Within r²SCAN, Ca3Mg2Ag3 in P63/mcm is found to have a main component V_zz of the EFG tensor at Ca of -0.91 ×10²¹ V/m², a η_Q(Ca) of 0.40, an unsigned quadrupole coupling constant (QCC) of Ca of 0.901 MHz, a maximum calcium nuclear quadrupole resonance (NQR) frequency of 0.190 MHz, a main component V_zz of the EFG tensor at Mg of -0.29 ×10²¹ V/m² and a η_Q(Mg) of 0.00.